First-principles data

Neutral Sb_P in La2Ni2SbP [P-6m2, hexagonal] (simulation box of 24 atoms) was studied in PBEsol+DMFT, where its max. long-lived d moment (PM state) equals 0.061 μB and its highest instantaneous on-site magnetic moment of the d electrons equals 1.003 μB. a Sc2Fe3Cu(10-10) slab [P63/mmc, hexagonal] (4.2-Å-thick slab) was studied in PBEsol+DMFT, where its max. long-lived d moment (PM state) equals 2.268 μB and its highest instantaneous on-site magnetic moment of the d electrons equals 2.551 μB. A neutral Al interstitial in V4AlSe8 [F-43m] (26-atom cell) was studied in PBEsol+DMFT, where its max. long-lived d moment (PM state) equals 2.575 μB and its highest instantaneous on-site magnetic moment of the d electrons equals 2.849 μB. Within PBEsol+DMFT, a MnN(110) slab [I4/m, tetragonal] (10.5-Å-thick slab) is found to have a max. long-lived d moment (PM state) of 1.050 μB, a highest instantaneous on-site magnetic moment of the d electrons of 2.270 μB and a quasiparticle mass renormalization of 1.934. a NaRhSe2(11-20) slab [R-3m, rhombohedral] (3.8-Å-thick slab) was studied in PBEsol+DMFT, where its max. long-lived d moment (PM state) equals 0.158 μB, its highest instantaneous on-site magnetic moment of the d electrons equals 1.324 μB and its quasiparticle mass renormalization equals 1.127. Within PBEsol+DMFT, a FePd3Cu(010) slab [Cmcm, orthorhombic] (8.9-Å-thick slab) is found to have a max. long-lived d moment (PM state) of 2.983 μB and a highest instantaneous on-site magnetic moment of the d electrons of 3.087 μB. Within PBEsol+DMFT, Sc2Co3Ga [P63/mmc, hexagonal] is found to have a max. long-lived d moment (PM state) of 0.306 μB, a highest instantaneous on-site magnetic moment of the d electrons of 1.454 μB and a quasiparticle mass renormalization of 1.480. Within PBEsol+DMFT, a Li2NiO3(010) slab [C2/m, monoclinic] (8.4-Å-thick slab) is found to have a max. long-lived d moment (PM state) of 0.811 μB, a highest instantaneous on-site magnetic moment of the d electrons of 1.397 μB and a quasiparticle mass renormalization of 3.069. Neutral V_Hf in Hf2Mn3Ge [R-3m, rhombohedral] (simulation box of 24 atoms) was studied in PBEsol+DMFT, where its max. long-lived d moment (PM state) equals 0.955 μB and its highest instantaneous on-site magnetic moment of the d electrons equals 2.235 μB. Sn_Al in Sr3NiAl3Ge2 [P-62m, hexagonal] (16.7% Sn doping) was studied in PBEsol+DMFT, where its max. long-lived d moment (PM state) equals 0.050 μB and its highest instantaneous on-site magnetic moment of the d electrons equals 0.976 μB. Ti3GaO [Cmcm] was studied in PBEsol+DMFT, where its max. long-lived d moment (PM state) equals 0.183 μB and its highest instantaneous on-site magnetic moment of the d electrons equals 1.613 μB. Within PBEsol+DMFT, a Sc3Mn2PdGe3(010) slab [Amm2, orthorhombic] (11.3-Å-thick slab) (remark: not the ground state) is found to have a max. long-lived d moment (PM state) of 3.422 μB and a highest instantaneous on-site magnetic moment of the d electrons of 3.589 μB.